Simulation summary

1. baddeleyite-type HfO2, (Ta_Hf–Lu_Hf) defect complex, charge state -1, total spin 1/2, approximate point group C1: PBEsol on HSE06 geometries total hafnium spin population 0.16 electrons, total lutetium spin population 0.00 electrons, total oxygen spin population 0.29 electrons, total tantalum spin population 0.55 electrons